We ran DFT (r2SCAN) on Si: silicon with 3 O and 1 Si added, structure 7e62c0 and found that its energy change from the start is -1.02 eV.